DFT results

With rev-vdW-DF2, we obtain for the reaction Mo(acac)* + O* → Mo(CH3C(O)CHC(CH2)O)* + OH* on Mo(111) (acac: acetylacetonate) a C-H separation at the saddle point for the dissociating bond of 1.40 angstrom, a H-O bond length in the transition state (forming bond) of 1.22 angstrom, a transition-state imaginary-mode wavenumber with immobile slab atoms, sign dropped of 1351 cm-1, a Q_ads^TS (Bader, net) of -1.86 e and a ΔZPE‡ (forward) of -0.12 eV.
With rev-vdW-DF2, we obtain for the surface reaction CH3C(C)CHC(CH3)CHO* + O* ⟶ CH3C(C)CHC(CH3)CO* + OH* on the Ru(0001) slab (remark: a lower path, on which other bonds change too, may exist) a C-H separation at the saddle point for the dissociating bond of 1.58 angstrom, a H-O bond length in the transition state (forming bond) of 1.40 angstrom, a transition-state imaginary-mode wavenumber with immobile slab atoms, sign dropped of 1522 cm-1, a Q_ads^TS (Bader, net) of -1.79 e and a ΔZPE‡ (forward) of -0.21 eV.
With rev-vdW-DF2, we obtain for the decomposition of surface-bound CH2CHC(O)CHCHC to surface-bound CH2CHC(O)CHCC and hydrogen adatom on Rh(211) a C-H separation at the saddle point for the dissociating bond of 1.68 angstrom, a transition-state imaginary-mode wavenumber with immobile slab atoms, sign dropped of 842 cm-1, a Q_ads^TS (Bader, net) of -0.80 e and a ΔZPE‡ (forward) of -0.15 eV.